Simulation summary

DFT-PBEsol predicts that tetragonal Au2NiZn (No. 119) has a density of states within about 0.2 eV of the Fermi level of 0.368 states/eV per atom, a mean Fermi velocity of 7.193 10⁵ m/s, a Drude plasma energy (mean over directions) of 6.035 eV, a Drude plasma energy (in the basal plane) of 5.210 eV, a Drude plasma energy (along c) of 7.414 eV and a resistivity times mean free path, ρλ (mean over directions) of 10.49 10⁻¹⁶ Ω m².
hybrid DFT (HSE06) predicts that Pt5SnSi (P4/mmm) has a density of states within about 0.2 eV of the Fermi level of 0.114 states/eV per atom.
hybrid DFT (HSE06) predicts that Hf3Ge (Pm-3m) has a density of states within about 0.2 eV of the Fermi level of 0.518 states/eV per atom and a mean Fermi velocity of 4.839 10⁵ m/s.
DFT (r2SCAN) gives VRuGe (P-6m2) a density of states within about 0.2 eV of the Fermi level of 0.687 states/eV per atom, a mean Fermi velocity of 4.253 10⁵ m/s, a Drude plasma energy (mean over directions) of 5.198 eV, a Drude plasma energy (in the basal plane) of 4.619 eV, a Drude plasma energy (along c) of 6.197 eV and a resistivity times mean free path, ρλ (mean over directions) of 8.943 10⁻¹⁶ Ω m².
DFT-PBEsol predicts that ScNi2B2 (C2/c) (on the lattice of YNi2B2) has a density of states within about 0.2 eV of the Fermi level of 0.502 states/eV per atom.
hybrid DFT (HSE06) predicts that cubic Ag4CaMg (No. 216) has a density of states within about 0.2 eV of the Fermi level of 0.449 states/eV per atom.
DFT (LDA) gives Zr3Pb (P63/mmc) a density of states within about 0.2 eV of the Fermi level of 0.818 states/eV per atom.
HISS predicts that tetragonal AlLaSn (No. 139) (remark: doubtful: the average over energy may be far from the value at the Fermi level itself, and can even change the other way) has a density of states within about 0.2 eV of the Fermi level of 0.454 states/eV per atom.
DFT-PBEsol predicts that orthorhombic CNZr4 (No. 65) (+2% (010) biaxial strain, out-of-plane dimension fixed) has a density of states within about 0.2 eV of the Fermi level of 0.631 states/eV per atom, an energy relative to the unstrained cell of 16.56 meV/atom and a mean in-plane stress, positive in tension of 7.877 GPa.
BEEF-vdW gives Sn6SiC (P3m1) (-0.75% biaxial strain in the (0001) plane) a density of states within about 0.2 eV of the Fermi level of 0.315 states/eV per atom, an energy relative to the unstrained cell of 0.952 meV/atom and a mean in-plane stress, positive in tension of -0.622 GPa.
DFT (r2SCAN) predicts that tetragonal AlW (No. 129) has a density of states within about 0.2 eV of the Fermi level of 0.419 states/eV per atom, a mean Fermi velocity of 5.016 10⁵ m/s, a Drude plasma energy (mean over directions) of 4.548 eV, a Drude plasma energy (in the basal plane) of 5.149 eV, a Drude plasma energy (along c) of 3.006 eV and a resistivity times mean free path, ρλ (mean over directions) of 14.05 10⁻¹⁶ Ω m².
r2SCAN+SOC gives tetragonal CMo2N2Zr (No. 107) (cell parameters taken from ZrNb2CN2) a density of states within about 0.2 eV of the Fermi level of 0.442 states/eV per atom.
AM05 predicts that tetragonal GaTi3Zn2 (No. 123) (+1.5% (001) biaxial strain, out-of-plane dimension fixed) has a density of states within about 0.2 eV of the Fermi level of 0.977 states/eV per atom, an energy relative to the unstrained cell of 5.111 meV/atom and a mean in-plane stress, positive in tension of 3.641 GPa.
MGGAC predicts that TiMn2Ga (Fm-3m) (+2.4% biaxial strain in the (001) plane) (remark: doubtful) has a density of states within about 0.2 eV of the Fermi level of 0.704 states/eV per atom, a mean Fermi velocity of 4.127 10⁵ m/s, a spin polarisation near the Fermi level of -34.05 % and a largest spin moment on one atom of 3.457 μB.
DFT (r2SCAN) gives rhombohedral GeIrSi3V3 (No. 146) (cell parameters taken from Co3IrGeSi3) a density of states within about 0.2 eV of the Fermi level of 0.670 states/eV per atom.
DFT (r2SCAN) predicts that Fe4Al3 (I4/mmm) (+3% uniaxial strain along [001]) has a density of states within about 0.2 eV of the Fermi level of 0.462 states/eV per atom, a spin polarisation near the Fermi level of -22.25 %, a largest spin moment on one atom of 2.653 μB, an energy relative to the unstrained cell of 4.094 meV/atom and a uniaxial stress, positive in tension of 3.313 GPa.
DFT (LDA) predicts that vulcanite copper monotelluride (remark: doubtful) has a density of states within about 0.2 eV of the Fermi level of 0.351 states/eV per atom.
DFT-PBEsol predicts that tetragonal Al2Au3Ta (No. 123) has a density of states within about 0.2 eV of the Fermi level of 0.326 states/eV per atom, a shear modulus (Hill average) of 32.09 GPa, a Young's modulus (Hill average) of 90.38 GPa, an elastic constant C11 of 209.8 GPa, an elastic constant C12 of 133.2 GPa and an elastic constant C13 of 158.4 GPa.
DFT (r2SCAN) gives TiCoSb (P4/nmm) a density of states within about 0.2 eV of the Fermi level of 0.472 states/eV per atom.
DFT (r2SCAN) predicts that cubic AuSr2 (No. 225) (cell parameters taken from Ba2Au) has a density of states within about 0.2 eV of the Fermi level of 1.036 states/eV per atom, a mean Fermi velocity of 3.668 10⁵ m/s, a Drude plasma energy (mean over directions) of 3.312 eV and a resistivity times mean free path, ρλ (mean over directions) of 20.34 10⁻¹⁶ Ω m².
r2SCAN+SOC gives tetragonal Mn2Pb2Y (No. 139) (remark: not the ground state) a density of states within about 0.2 eV of the Fermi level of 0.372 states/eV per atom, a largest spin moment on one atom of 4.066 μB and a largest orbital moment on one atom, in size of 0.027 μB.
DFT (r2SCAN) predicts that rhombohedral ordered Sr0.5Ca0.5Br (No. 166) has a density of states within about 0.2 eV of the Fermi level of 0.560 states/eV per atom and a mean Fermi velocity of 3.170 10⁵ m/s.
DFT-PBEsol gives Ir2CuZn (P4mm) (-1.5% uniaxial strain along [100]) a density of states within about 0.2 eV of the Fermi level of 0.671 states/eV per atom, a mean Fermi velocity of 3.737 10⁵ m/s, an energy relative to the unstrained cell of 2.587 meV/atom and a uniaxial stress, positive in tension of -4.666 GPa.
SOGGA gives TiTaMoAl (F-43m) (remark: doubtful: the average over energy may be far from the value at the Fermi level itself, and can even change the other way) a density of states within about 0.2 eV of the Fermi level of 0.351 states/eV per atom.